Computed values

[r2SCAN+D4] NaCd2InS4 (space group No. 121): atomic volume = 25.7 Å³/atom
[PET-OMat-S (machine-learned potential)] CaScAg2Pb2 (space group P-3m1): atomic volume = 24.9 Å³/atom
[r2SCAN+D3(BJ)-ATM] Be2PN3 (space group No. 36): atomic volume = 7.8 Å³/atom
[r²SCAN] Li2CrOCl5 (space group No. 8): atomic volume = 22.3 Å³/atom
[GGA-PBEsol] Ga5Al2SbAs6 (space group R3m), +3% uniaxial strain along [11-20]: atomic volume = 23.9 Å³/atom
[GGA-PBEsol] BiTeS (space group No. 12), uniaxial strain ∥ [010]: +2.4%: atomic volume = 30.4 Å³/atom
[LDA] AuGaSSe (space group No. 24): atomic volume = 22.0 Å³/atom
[HSEsol] LaAu2Ge2 (space group No. 139): atomic volume = 20.2 Å³/atom
[WC] InGa3Sb2As2 (space group R3m): atomic volume = 27.6 Å³/atom
[SCAN] ordered MgSe0.5Te0.5 (space group No. 156): atomic volume = 29.6 Å³/atom
[MACE-MPA-0 (machine-learned potential)] ordered Hg0.2Zn0.8Te (space group No. 160), uniaxial strain ∥ [1-100]: -1.5%: atomic volume = 31.0 Å³/atom
[GGA-PBEsol] AlB2P2As (space group No. 119), (100) biaxial strain, ε = +1.5%: atomic volume = 15.3 Å³/atom
[GGA-PBEsol] Al2GaSb3 (space group No. 146): atomic volume = 28.9 Å³/atom
[HSE] TlCu3S2 (space group No. 12): atomic volume = 18.5 Å³/atom
[MACE-MPA-0 (machine-learned potential)] Mo3Rh5 (space group No. 38): atomic volume = 14.5 Å³/atom
[SG4] Ba4Pt (space group No. 221): atomic volume = 48.8 Å³/atom
[LDA] Zr8MgAl (space group P4/m): atomic volume = 20.9 Å³/atom
[r2SCAN+SOC] ZrLiAg (space group No. 129): atomic volume = 18.9 Å³/atom
[r²SCAN] K2InBiI4Br2 (space group No. 1): atomic volume = 44.4 Å³/atom
[vdW-DF-cx] Ti2Mo (space group No. 12): atomic volume = 15.9 Å³/atom
[r²SCAN] ScBiO4 (space group No. 13): atomic volume = 12.6 Å³/atom
[MACE-MPA-0 (machine-learned potential)] Y4Pb7Ge (space group No. 8): atomic volume = 28.2 Å³/atom
[r2SCAN+SOC] ZnRuGa (space group No. 63): atomic volume = 13.8 Å³/atom
[SevenNet-l3i5 (machine-learned potential)] Ti2NbSi2 (space group P4/mbm): atomic volume = 15.7 Å³/atom
[GFN1-xTB (tight binding)] Pb4SSe2Te (space group No. 160), at 2 GPa: atomic volume = 25.7 Å³/atom
[GGA-PBEsol] ordered Hf0.5Ti2.5In (space group No. 65): atomic volume = 18.1 Å³/atom
[mBEEF] LaInCu2O4 (space group No. 164): atomic volume = 16.2 Å³/atom
[GGA-PBEsol] Pb7Se2Te5 (space group No. 12): atomic volume = 31.9 Å³/atom
[optB88-vdW] TaNbCN (space group No. 187): atomic volume = 11.3 Å³/atom
[r²SCAN] Zn4OTeS2 (space group No. 111): atomic volume = 19.3 Å³/atom
[PET-OMAD-S (machine-learned potential)] Li4Al4SiGe3 (space group No. 215): atomic volume = 17.5 Å³/atom
[r2SCAN+SOC] Mg2ScSn (space group No. 123), (001) biaxial strain, ε = +1.2%: atomic volume = 22.0 Å³/atom